DFT results

We ran DFT-r2SCAN on SrMg3SiN4 (I41/a, tetragonal) and found that its shortest Si–N distance is 1.76 Å, its shortest Mg–N distance is 2.00 Å and its shortest Sr–N distance is 2.64 Å.

We ran DFT-r2SCAN on WRhPt3 (C2/c, monoclinic) and found that its shortest W–Rh distance is 2.70 Å and its Pt–Pt nearest-neighbor distance is 2.72 Å.

When Cs4Na2BiSb (P-6m2) is calculated with r²SCAN+rVV10, the shortest Na–Bi distance is 3.35 Å, the shortest Na–Sb distance is 3.35 Å, the shortest Cs–Na distance is 3.91 Å and the shortest Cs–Sb distance is 3.91 Å.

When Sr3MgGa3 (Cmcm, orthorhombic) is calculated with DFT-r2SCAN, the Ga–Ga nearest-neighbor distance is 2.70 Å, the shortest Mg–Ga distance is 2.90 Å and the shortest Sr–Ga distance is 3.32 Å.